Within GGA-PBEsol, a single Mg adatom at a square-microfacet (A-type) step on the Au(111) surface (remark: the same calculation in r2SCAN+rVV10 missed its lab check on barriers; the adatom is metastable, as it's lower once it enters or rearranges the surface) is found to have an Ed on the upper terrace (hop mechanism) of 0.074 eV, an edge-diffusion activation barrier at the lower step edge (hop mechanism) of 0.427 eV, an interlayer hopping barrier Ea, upper step edge → lower terrace of 0.334 eV, an ESB for a descending hop (descent transition state relative to terrace transition state) of 0.269 eV, a downhill exchange barrier at the step, from the upper edge of 0.131 eV and an Ehrlich-Schwoebel (ES) barrier, exchange mechanism, as descent saddle minus terrace saddle of 0.067 eV.
Within GGA-PBEsol, a single iron adatom at the B-type step edge, with its triangular microfacet, on ruthenium (0001) (remark: the same calculation in r2SCAN+rVV10 missed its lab check on barriers) is found to have an Ed on the upper terrace (hop mechanism) of 0.304 eV, an edge-diffusion activation barrier at the lower step edge (hop mechanism) of 0.528 eV, an interlayer hopping barrier Ea, upper step edge → lower terrace of 0.708 eV, an ESB for a descending hop (descent transition state relative to terrace transition state) of 0.555 eV, a downhill exchange barrier at the step, from the upper edge of 0.821 eV and an Ehrlich-Schwoebel (ES) barrier, exchange mechanism, as descent saddle minus terrace saddle of 0.668 eV.
Within RPBE, a single Al adatom at a square-microfacet (A-type) step on the Ni(111) surface (remark: the same calculation in r2SCAN+rVV10 missed its lab check on barriers) is found to have an Ed on the upper terrace (hop mechanism) of 0.065 eV, an edge-diffusion activation barrier at the lower step edge (hop mechanism) of 0.369 eV, an interlayer hopping barrier Ea, upper step edge → lower terrace of 0.440 eV, an ESB for a descending hop (descent transition state relative to terrace transition state) of 0.425 eV, a downhill exchange barrier at the step, from the upper edge of 0.322 eV and an Ehrlich-Schwoebel (ES) barrier, exchange mechanism, as descent saddle minus terrace saddle of 0.308 eV.
Within r²SCAN+rVV10, a single gold adatom at the B-type step edge, with its triangular microfacet, on titanium (0001) (remark: this method missed its lab check on barriers; the program warned about an electronic state) is found to have an Ed on the upper terrace (hop mechanism) of 0.124 eV, an ESB for a descending hop (descent transition state relative to terrace transition state) of 0.415 eV and an Ehrlich-Schwoebel (ES) barrier, exchange mechanism, as descent saddle minus terrace saddle of 0.095 eV.